Computed values

According to r2SCAN+rVV10 with HSE06 band edges, the interface between Pt(111) and antifluorite-type Li2O(110) has an electron barrier of 4.27 eV.

At the r2SCAN+rVV10 with HSE06 band edges level, Co(0001) on BaO(110) (rock salt structure) shows an electron barrier of 0.24 eV.

According to r2SCAN+rVV10 with HSE06 band edges, a hexagonal NiSb(10-11)/orthorhombic Sr2In2O5(100) stack (remark: this method failed a lab check: a barrier's change between two metals on one substrate) has an electron barrier of 0.84 eV and a hole barrier of 1.46 eV.

At the r²SCAN level, Se in place of As at the interface of TiN(001) on In0.5Ga0.5As(001) (0.72×10¹⁴ per cm²) (remark: the Fermi level reaches a band edge; an idealized interface; this method failed its lab check on Si and Ge) shows a shift of the electron barrier (doped less clean) of 0.17 eV.

According to r2SCAN+rVV10 with HSE06 band edges, the interface between Co(0001) and HfO2(210) (polar orthorhombic hafnia type) has an electron barrier of 2.64 eV.

At the r²SCAN level, a MgRh/ZnO(0001) Schottky contact shows an interface energy of -0.18 J/m².

According to r2SCAN+rVV10, the tetragonal Cr5B3(001)/L12 VRh3(100) interface has a work of separation of 6.34 J/m², a shortest distance across of 2.27 Å and a contact potential of 0.46 eV.

At the r²SCAN level, the Te-on-As substitutional defect at the interface of In0.25Ga0.75As on (001)-oriented GaAs (1.56×10¹⁴ per cm²) shows a segregation energy (from the interior of GaAs) of -0.08 eV, a segregation energy (from the interior of In0.25Ga0.75As) of 0.06 eV and a partition energy (inside In0.25Ga0.75As less inside GaAs) of -0.14 eV.

At the a dielectric-dependent hybrid + spin-orbit coupling level, the BiScO3/SrHfO3 interface, (001) orientation, at the in-plane lattice constant of SrHfO3 (remark: this method failed a lab check: barrier for electrons) shows an electron barrier from the first layer into the second of 1.878 eV.

At the r2SCAN+rVV10 level, the cubic LaAlO3(110) (distorted by relaxation)/fcc Pd(110) interface (remark: an idealized interface; this method failed its lab check) shows an inverse interface capacitance with frozen ions of 0.4 m²/F and an added equivalent oxide thickness with frozen ions of 0.1 Å.

According to r2SCAN with hybrid band edges, the GaN/a-Nb0.7Hf0.3O2.35 interface (remark: a learned potential made the glass) has a hole barrier of 1.51 eV.

At the r2SCAN+rVV10 level, the tetragonal Hf3Si2(111)/orthorhombic RuP2(001) interface (remark: this method failed a lab check: work of separation) shows a work of separation of 4.11 J/m².

At the dielectric-dependent PBE0 level, the GaN/a-B0.8Y0.2O1.5 interface (remark: a learned potential made the glass) shows a calculated insulator gap of 8.433 eV.

According to r2SCAN+rVV10, the tetragonal CoPt(101)/cubic Mg2Sn(111) interface (remark: this method failed a lab check: work of separation) has a work of separation of 2.14 J/m².

At the r2SCAN+rVV10 level, I4/mmm TaNi2(110) on I4/mmm BaO2(001) (remark: this method failed a lab check: work of separation) shows a work of separation of 4.47 J/m².

At the r2SCAN+rVV10 with HSE06 band edges level, a tetragonal Pd4Se(100)/orthorhombic CsO(011) stack (remark: this method failed a lab check: a barrier's change between two metals on one substrate) shows an electron barrier of 2.45 eV and a hole barrier of 0.78 eV.

According to r2SCAN+rVV10, the rhombohedral NaYS2(0001)/trigonal CaMg2Bi2(0001) interface has a work of separation of 0.52 J/m², a shortest distance across of 2.71 Å and an interface dipole of -1.79 eV.

At the r2SCAN+rVV10 level, the orthorhombic Ag3Sn(001)/hexagonal BaAg5(10-10) interface shows a work of separation of 1.75 J/m², a shortest distance across of 2.80 Å and a contact potential of 0.34 eV.

According to r2SCAN+rVV10, the cubic Pd3Sn(100)/orthorhombic Ta3N5(001) interface has a shortest distance across of 2.09 Å and an interface dipole of 0.87 eV.

According to a dielectric-dependent hybrid + spin-orbit coupling, LaScO3/PbTiO3 on KNbO3(001) (remark: this method failed a lab check: barrier for electrons) has an electron barrier from the first layer into the second of -2.744 eV.

At the r2SCAN+rVV10 with HSE06 band edges level, a film of trigonal Si3N4(10-10) on tetragonal Ca4Sb2O(001) shows a valence offset (film less substrate) of -2.36 eV and a conduction offset (film less substrate) of 2.42 eV.

According to r2SCAN+rVV10, the perovskite CaSnO3(010)/tetragonal HfO2(001) interface has a work of separation of 1.81 J/m², a shortest distance across of 1.99 Å and an interface dipole of -1.02 eV.

According to r2SCAN+rVV10, the cubic CoAl(110)/tetragonal FePd(001) interface has a work of separation of 4.44 J/m², a shortest distance across of 2.26 Å and a contact potential of 0.58 eV.

According to HSE06 + spin-orbit coupling, In0.8125Ga0.1875As0.375P0.625/In0.375Ga0.625As on InP(001) has an electron barrier from the first layer into the second of -0.172 eV, a hole barrier from the first layer into the second of -0.281 eV, a calculated first layer's gap of 1.055 eV and a calculated second layer's gap of 0.602 eV.

At the r2SCAN+rVV10 with HSE06 band edges level, a film of orthorhombic Y3TaO7(110) on trigonal SrMg2N2(0001) shows a valence offset (film less substrate) of -2.35 eV and a conduction offset (film less substrate) of -0.23 eV.

At the r²SCAN level, crystalline Ti3WN4 on amorphous ZrO2 with 4.5 O/nm² between them (remark: a learned potential made the glass) shows a work function of the parted electrode of 6.147 eV.

According to r2SCAN+rVV10, the orthorhombic PtGe(011)/orthorhombic PdSi(011) interface has a work of separation of 2.74 J/m², a shortest distance across of 2.46 Å and a contact potential of 0.05 eV.

At the r2SCAN+rVV10 level, the orthorhombic PtSi(101)/cubic BP(110) interface (remark: this method failed a lab check: work of separation) shows a work of separation of 1.93 J/m².

At the r2SCAN+rVV10 with HSE06 band edges level, monolayer α-In2Se3 (octahedral In down) on Sn(100) (remark: this method failed a lab check: a barrier's change between two contacts, against spectra) shows an electron barrier of -0.45 eV and a hole barrier of 1.988 eV.

At the r²SCAN level, YPt2 on O-terminated diamond(110) shows an interface energy of 0.04 J/m².

At the r2SCAN+rVV10 level, Fm-3m ZrN(100) on P-31m Ta2N(10-10) shows a work of separation of 2.83 J/m², a shortest distance across of 2.22 Å and a contact potential of -2.15 eV.

At the r2SCAN with HSE06 band edges level, a NiZn/3C-SiC(001) Schottky contact (remark: this method failed its lab check) shows an electron barrier of 0.56 eV and a hole barrier of 1.66 eV.